First-principles data

DFT (r2SCAN) gives LaZrNbN$_3$ (space group P2$_1$/m, No. 11) a computed band gap of 0.00 eV.

hybrid DFT (HSE06) predicts that Sr$_3$CoTi$_2$O$_9$ (space group P$\bar{3}$m1, No. 164) has a computed band gap of 2.13 eV.

hybrid DFT (HSE06) predicts that CsScS$_2$ (space group R$\bar{3}$m, No. 166) has a computed band gap of 2.58 eV.

hybrid DFT (HSE06) predicts that KNaP$_3$ (space group Fmmm, No. 69) has a computed band gap of 0.98 eV.

DFT (r2SCAN) predicts that PdAgAu$_{14}$ (space group Amm2, No. 38) has a computed band gap of 0.00 eV.

hybrid DFT (HSE06) gives RbLiGaF$_6$ (space group Imma, No. 74) a computed band gap of 1.14 eV.

DFT (r2SCAN) gives Gd$_2$Nb$_3$Ge$_4$ (space group Pnma, No. 62) a computed band gap of 0.00 eV.

hybrid DFT (HSE06) predicts that Ba$_4$H$_4$ICl$_3$ (space group P4mm, No. 99) has a computed band gap of 4.14 eV.

hybrid DFT (HSE06) predicts that C$_5$H$_{14}$AsF$_3$O$_2$P$_2$ (space group P$\bar{1}$, No. 2) has a computed band gap of 6.63 eV.

hybrid DFT (HSE06) gives ZnIn$_2$TeS$_3$ (space group P2/m, No. 10) a computed band gap of 1.65 eV.

hybrid DFT (HSE06) predicts that C14H11Br2N3O2 (space group P-1) has a computed band gap of 3.52 eV.

hybrid DFT (HSE06) predicts that Eu$_4$BiI$_5$ (space group C2/m, No. 12) has a computed band gap of 1.49 eV.

hybrid DFT (HSE06) gives C$_{11}$H$_{13}$NO (space group P2$_1$, No. 4) a computed band gap of 4.73 eV.

hybrid DFT (HSE06) predicts that SrAgZnF$_6$ (space group C2/c, No. 15) has a computed band gap of 2.92 eV.

r2SCAN+rVV10 predicts that Nb2MoTe6 (space group C2/m) has a computed band gap of 0.00 eV.

DFT (r2SCAN) gives Hf$_4$GeSe$_5$ (space group C2/m, No. 12) a computed band gap of 0.00 eV.